First-principles data

Q: What does LAK + Boltzmann transport with a constant mean free path give for shandite Ni3Sn2S2 (r2SCAN structure) (remark: not checked against measurements)?
A: The transverse Lorentz-force magnetoresistance Δρ/ρ (mean over three axes, B × MFP = 100 T nm) is 1.5 %, the transverse Lorentz-force magnetoresistance Δρ/ρ (mean over three axes, B × MFP = 1000 T nm) is 44 %, the longitudinal orbital magnetoresistance Δρ/ρ at Bℓ = 100 T nm, averaged over three axes is 1.3 % and the longitudinal orbital magnetoresistance Δρ/ρ at Bℓ = 1000 T nm, averaged over three axes is 23 %.

Task: estimate the DD-PBE0 on HSE06 geometries result for Os_i in elemental silicon (charge 0, spin 1, about Td symmetry, nucleus: Si with 4 Si at 2.32 to 2.39 Å and 1 Os at 2.45 Å, 2.45 Å from the atom with the most spin, mean of 4 alike) (remark: the isotropic part lacks core polarization).
Answer: isotropic hyperfine constant a(²⁹Si) -8.21 MHz and anisotropic HF interaction constant b for ²⁹Si (defined by A∥ = a + 2b) 4.89 MHz

Q: What does optB88-vdW//rev-vdW-DF2 give for the reaction Ru(tmm)(CO)3(g) + 3 O2(g) → Ru(s) + 2 CO2(g) + 5 CO(g) + 3 H2(g) (tmm: trimethylenemethane) (remark: this method missed its lab check, putting depositions too far uphill)?
A: The ΔE_rxn (electronic) is -7.35 eV, the ΔG at 200 °C with each gas at 1 bar is -11.97 eV, the ΔG at 300 °C with each gas at 1 bar is -12.78 eV and the ΔG at 400 °C with each gas at 1 bar is -13.60 eV.

Task: estimate the RPBE result for the (301)[010] symmetric tilt grain boundary in MoSi2 with the C11b structure (remark: not checked against measurements).
Answer: GBE (grain boundary energy) 1.630 J m-2

Q: What does r²SCAN give for an O atom (bonded to 1 In, 1 Ga and 2 Zn; 2.95 Å from the defect) at an O vacancy holding one H (charge +1; as H on metal; the missing O was bonded to 1 In, 1 Ga and 1 Zn; nearest metals Ga at 2.0 Å, Zn at 2.3 Å, In at 2.7 Å, Zn at 3.3 Å and Zn at 3.5 Å) in amorphous In-Ga-Zn oxide (In:Ga:Zn = 1:3:6) (remark: such values missed their lab check; a learned potential made the glass; includes a lasting rearrangement of the glass; the sign means little, as η is near 1)?
A: The nuclear quadrupole coupling constant C_Q of ¹⁷O is -4.05 MHz and the quadrupolar asymmetry parameter η_Q is 0.94.

Q: What does r²SCAN give for C on O's site next to Nb on Hf's site in monoclinic HfO2 [P21/c] (charge -1, at a 4-fold site of O, C1 symmetry, atom: the defect's C, with 1 Nb, 3 Hf and 4 O as neighbours)?
A: The highest single-atom vibrational wavenumber with all other atoms frozen is 859 1/cm, the middle principal Einstein frequency of the atom with the rest of the lattice held fixed is 617 1/cm and the single-atom vibrational frequency in the softest direction with all other atoms frozen is 575 1/cm.

Task: estimate the r2SCAN+rVV10 result for Ca-substituted polar orthorhombic HfO2 with Ca on 3.12% of cation sites and 1.56% of the O sites vacant to compensate it ((001) film at 0% biaxial strain, one quasi-random Hf31CaO63 cell, uniform polarization reversal with oxygen crossing the cation planes, through Pbcm).
Answer: average relative displacement of anions and cations on polarization reversal 0.693 Å and path-averaged Z* per anion -2.02 e

Q: What does GGA-PBEsol give for TiNiAs [#62] (r2SCAN structure, axes b < a < c)?
A: The Fermi velocity averaged over the Fermi surface is 1.85 ×10⁵ m/s.

Task: estimate the r2SCAN+rVV10 result for Sr-Ge co-doped wurtzite GaN with 12.5% Sr and 12.5% Ge on the cation sites (stress-free, one quasi-random Ga36Sr6Ge6N48 cell, single domain) (remark: not checked against measurements).
Answer: elastic stiffness coefficient c11 (Voigt notation) 271 GPa, elastic stiffness coefficient c12 (Voigt notation) 124 GPa, elastic stiffness coefficient c13 (Voigt notation) 96 GPa, elastic stiffness coefficient c33 (Voigt notation) 298 GPa and elastic stiffness coefficient c44 (Voigt notation) 72 GPa

Task: estimate the ωB97M(2)//PBE0-D3(BJ) result for the gas-phase reaction InH2(NCO) → InH + HNCO (remark: not checked against measurements).
Answer: reaction enthalpy ΔH_r at T = 298 K 80.6 kJ/mol

Q: What does GGA-PBEsol give for the band of the bend of OH bonded to two Al and Hf (the higher in wavenumber of 2 such; 2 modes per cell) at the reacting site after the step O-HfCl3* + H2O → O-HfCl2(OH)* + HCl (earlier: HfCl4 binds at O-H and loses Cl as HCl) on hydroxylated α-Al2O3(0001), with 15.3 bridging OH per nm² (1.4 nm² cell) (remark: not checked against measurements; the product may have lower forms; rough, from few k-points)?
A: The infrared band strength per cell, summed over the two in-plane axes is 200 km/mol.

Q: What does r2SCAN+rVV10 give for tetragonal (P42/nmc) HfO2 with Gd on 6.25% of the cation sites and compensating vacancies on 1.56% of the O sites (clamped to the polar phase's (001) plane at -1% biaxial strain, in its own lowest orientation, one quasi-random Hf30Gd2O63 cell) (remark: the tetragonal cell is distorted, and is tetragonal only on average; the atoms moved further after the cell was relaxed, which leaves some stress)?
A: The Born effective charge Z* of Gd (average) is 4.05 e, the Born effective charge Z* of Hf (average) is 5.23 e and the Born effective charge Z* of O (average) is -2.62 e.

Task: estimate the r2SCAN ΔSCF on r2SCAN+rVV10 geometries result for a Cl atom (bonded to Ti, and to 3 Mo of the surface; one of 2 alike) of intact adsorbed TiCl4 on bare Mo(110) surface (coverage 0.89 per nm²) (remark: not checked against measurements; partly dissociated, with a bond stretched by over 18%; at best metastable, as a reacted form is lower).
Answer: Cl 2p3/2 CLS vs. Ti-bonded Cl in gas-phase TiCl4 (WF of the adsorbate-free surface added) -1.82 eV, initial-state contribution to the chlorine 2p3/2 chemical shift from chlorine bonded to titanium in TiCl4 vapour, corrected by adding the adsorbate-free substrate's work function 0.81 eV and final-state contribution to the Cl 2p3/2 core-level shift relative to Cl bonded to Ti in gas-phase TiCl4, with the work function of the adsorbate-free surface added -2.63 eV

Q: What does RPBE//rev-vdW-DF2 give for CH3N(CH)CH3 adsorbed on the Cu (111) facet (remark: the same calculation in rev-vdW-DF2 missed its lab check)?
A: The E_form (ref. CH4(g), NH3(g), H2(g)) is 4.80 eV.

Q: What does vdW-DF2 give for trimethylgallium (TMGa) on clean W(110) (coverage 0.88 per nm², reacted: split into GaCH3 (on W) and 2 × CH3 (on W), 2 Ga-C bonds opened) (remark: the same calculation in r2SCAN+rVV10 missed its lab check; other products may be lower)?
A: The ΔE_ads, reactive, from the gas phase (exothermic < 0) is -2.15 eV.

Task: estimate the PBEsol on r2SCAN+rVV10 geometries result for Ruddlesden-Popper Sr4Ti3O10 with 2 Al for Ti and 1 O vacancy in 2 formula units (lowest arrangement found, stress-free, space group Amm2, the ideal Ruddlesden-Popper cell's axes a ≤ b) (remark: this method missed its lab check).
Answer: a-axis high-frequency permittivity ε_∞ 4.94, high-frequency dielectric constant along b 4.94 and clamped-ion dielectric constant in the c direction 4.85

Task: estimate the r²SCAN result for an O atom (bonded to 3 Ga; 3.87 Å from the defect) at an O vacancy (charge 0; the missing O was bonded to 2 In and 1 Ga; nearest metals In at 1.7 Å, In at 1.8 Å, Ga at 2.2 Å, Ga at 2.9 Å and In at 3.4 Å) in low-density a-InGaZnO4 model with ρ = 5.24 g·cm⁻³ (remark: such values missed their lab check; a learned potential made the glass).
Answer: nuclear quadrupole coupling constant C_Q of ¹⁷O 4.83 MHz and quadrupolar asymmetry parameter η_Q 0.38

Q: What does r2SCAN+rVV10 give for the etch step (*Ge)GeCl3 + *Ge-Cl → *Ge-*Ge + GeCl4(g), where the two that stay were already bonded before the step (GeCl4 leaving, with a neighbour's Cl; once the site has reacted with 2 HCl) on Ge(100)-(2×1), with one Cl on each dimer atom (1.28 nm² cell) (remark: this method missed its lab check on barriers; includes the strain of a crowded layer)?
A: The energy barrier is 1.33 eV and the reverse activation energy from the adsorbed products is 0.50 eV.

Q: What does rev-vdW-DF2//r2SCAN+rVV10 give for MeCHO adsorbed on β-Si3N4(0001) with 6.0 NH2 and 6.0 NH per nm² (coverage 0.67 per nm², intact) (remark: not checked against measurements; at best metastable, as a reacted form is lower in r2SCAN+rVV10)?
A: The adsorbate binding energy E_b (more negative = stronger binding) is -0.37 eV.

Task: estimate the PBEsol ΔSCF on r2SCAN geometries result for Ga on In's site next to interstitial F in bixbyite In2O3 [Ia-3] (charge -1, on the In site with 6 O at 2.18 Å, atom: F with 4 In at 2.19 to 2.56 Å and 6 O at 2.44 to 2.62 Å, part of the defect) (remark: such values missed their lab check, which had only other elements).
Answer: F 1s core-level shift with respect to F_O in the +1 charge state -1.88 eV

Task: estimate the r2SCAN molecular dynamics result for the recoil ejection of H from the surface of α-quartz SiO2(0001) with 9.7 geminal silanols per nm² (kick along the outward normal to the H atom, which has 1 H-O bond to the surface and is outermost, 1.44 nm² cell at 0 K, one trajectory after a recoil of 7.591 eV).
Answer: attractive force drawing H back to the surface after 1.43 fs 2.80 eV/Å, attractive force drawing H back to the surface after 2.99 fs 5.11 eV/Å, attractive force drawing H back to the surface after 4.88 fs 4.63 eV/Å, attractive force drawing H back to the surface after 7.6 fs 1.81 eV/Å, attractive force drawing H back to the surface after 12.1 fs 0.49 eV/Å and attractive force drawing H back to the surface after 17.94 fs 0.08 eV/Å

Task: estimate the CCSD(T)//PBE0-D3(BJ) result for the gas-phase reaction SiH3CH2CHCH2 → SiH3CHCHCH2 + H (remark: not checked against measurements).
Answer: reaction enthalpy Δ_rH at T = 298 K 356.8 kJ/mol

Q: What does ωB97M-V//PBE0-D3(BJ) give for the gas-phase reaction TeH(OMe) → Te + MeOH (remark: not checked against measurements; spin-orbit coupling is treated only roughly)?
A: The reaction enthalpy ΔH_r at T = 298 K is 37.0 kJ/mol, the reaction free energy at 298 K and 1 bar is 4 kJ/mol, the reaction free energy at 500 K and 1 bar is -18 kJ/mol and the reaction free energy at 700 K and 1 bar is -40 kJ/mol.

Q: What does HSE give for Na_Ge in alpha-germanium(II) telluride?
A: The minimum Na–Te interatomic distance in charge state -1 is 3.05 Å and the Δr(Na) from the lattice site, q = -1 is 0.17 Å.

Task: estimate the PBE0-D3(BJ)//ωB97X-D3(BJ) result for the gas-phase dissociative ionization e⁻ + SiH2(NHtBu) → SiH2 + NHtBu⁺ (rearranged) + 2 e⁻ (remark: not checked against measurements).
Answer: thermochemical threshold E_th(0 K) 8.28 eV

Task: estimate the ωB97M-V//ωB97X-D3(BJ) result for the gas-phase ion-pair formation e⁻ + HfCpH → HfH⁺ + Cp⁻ + e⁻ (remark: not checked against measurements; a ground state's spin is unsure; spin-contaminated; a structure keeps a stray imaginary mode).
Answer: thermochemical threshold E_th(0 K) 9.53 eV

Task: estimate the r²SCAN result for ZnO (P63mc) with Zr on 2.08% of the Zn sites (8.8×10²⁰ cm⁻³) (periodic array of neutral dopants, at the undoped r2SCAN lattice, no spin-orbit coupling) (remark: not checked against measurements).
Answer: E_F relative to the CB edge (undoped host, equal number of excess electrons, jellium countercharge) 1.481 eV

Q: What does r²SCAN give for (Ca,Mo)-codoped HfO2 in the non-polar Pbcn phase, with Ca on 6.25% and Mo on 6.25% of cation sites (stress-free, one quasi-random Hf28Ca2Mo2O64 cell) (remark: not checked against measurements)?
A: The ΔE relative to the polar Pca2_1 phase is 6.7 meV per formula unit.

Task: estimate the r²SCAN result for a near-interface N dangling bond with two Si back bonds for Si3N4 on polar-oriented Al0.25Ga0.75N (2.7 Å into the amorphous Si3N4 from interface 1, the metal face, (0001), of Al0.25Ga0.75N against Si3N4, total charge 0, reaction: N• + H2 → N-H + H) (remark: one path at one site in one model; the released atom ends up bonded, not free; only H's modes are counted; not checked against measurements).
Answer: ZPE correction to the forward barrier (H) -0.010 eV, zero-point energy correction to the forward activation energy, with deuterium -0.007 eV, ΔZPE of the reverse barrier with hydrogen -0.099 eV, ZPE(transition state) − ZPE(final state) for deuterium -0.070 eV, ZPE correction to the reaction energy (H) 0.089 eV and zero-point vibrational energy (ZPVE) correction to the energy of reaction, deuterium case 0.063 eV

Task: estimate the r²SCAN result for Sc- and Ta-codoped o-Hf0.5Zr0.5O2 (Pca2₁), Sc at 6.25% and Ta at 6.25% of the cation sublattice (stress-free, one quasi-random Hf14Zr14Sc2Ta2O64 cell) (remark: not checked against measurements).
Answer: average ion-clamped dielectric constant ε_∞ 4.92

Q: What does ωB97M-V/C-PCM//B3LYP-D4 with no outer waters give for the aqueous equilibrium [Sr(H2O)9]²⁺ + C2H6O7P2²⁻ ⇌ [Sr(C2H6O7P2)(H2O)5] + 4 H2O (ligand, in any protonation state: 1-hydroxyethane-1,1-diphosphonate) (remark: the same calculation in ωB97M-V/SMD missed its lab check)?
A: The log10 of the stability constant at 25 °C is 14.7.

Q: What does CCSD(T)//PBE0-D3(BJ) give for the gas-phase reaction FeF → Fe + F (remark: a ground state's spin is unsure)?
A: The bond-breaking enthalpy at 298 K is 448.7 kJ/mol.